CoCu2Al2 (space group R3m) by DFT-PBEsol → density of states within about 0.2 eV of the Fermi energy 0.705 states/eV per atom, spin polarisation of the electronic states near the Fermi level -41.09 %, maximum atom-resolved spin moment 1.167 μ_B
B2 PtAl (space group #221), -0.75% (001) biaxial strain by DFT (LDA) → density of states within about 0.2 eV of the Fermi energy 0.333 states/eV per atom, E_strain 0.391 meV per atom, avg. in-plane stress (+ = tension) -0.095 GPa
Hf₂TaNbC₄ (space group #12), +3% biaxial strain parallel to (001), zero out-of-plane strain by DFT-PBEsol → density of states within about 0.2 eV of the Fermi energy 0.316 states/eV per atom, E_strain 43.93 meV per atom, avg. in-plane stress (+ = tension) 18.94 GPa
Ta₂Nb₂CrN₅ (space group #12) by DFT-PBEsol → density of states within about 0.2 eV of the Fermi energy 0.408 states/eV per atom, spin polarisation of the electronic states near the Fermi level 4.00 %, maximum atom-resolved spin moment 2.378 μ_B
MnCrGa₂ (space group #225) by BLYP → density of states within about 0.2 eV of the Fermi energy 0.645 states/eV per atom, mean Fermi speed 3.536 10⁵ m/s, spin polarisation of the electronic states near the Fermi level -51.70 %, maximum atom-resolved spin moment 2.203 μ_B
ZnSc₂S₄, isolated sheet by MS2 (remark: doubtful) → density of states within about 0.2 eV of the Fermi energy 0.251 states/eV per atom
Hg2O (space group Pn-3m) by DFT-r2SCAN (remark: doubtful) → density of states within about 0.2 eV of the Fermi energy 0.248 states/eV per atom
dinickel germanide (Ni₂Ge) (space group #194), external pressure of 10 GPa by vdW-DF-cx (remark: doubtful: the average over energy may be far from the value at the Fermi level itself, and can even change the other way) → density of states within about 0.2 eV of the Fermi energy 0.593 states/eV per atom